Calculated properties

r2SCAN molecular dynamics predicts that one impact of a neutral 50 eV Ar atom on (2×1)-reconstructed silicon (100) surface with one hydrogen atom bonded to each dimer atom (incident at 55° from the normal, on a line that passes 1.74 Å from H 1.4 Å above the top and 0.54 Å from H 1.4 Å above the top, slab at 0 K) (remark: one trajectory, not a mean) has a greatest depth of the Ar (below the host's highest atom, negative above it) of -0.40 Å, a closest approach of the projectile to any H atom of 1.71 Å, a closest approach of the projectile to any Si atom of 1.59 Å, a greatest recoil energy of any of the slab's Si atoms of 8.40 eV and a greatest recoil energy of any of the slab's H atoms of 3.66 eV.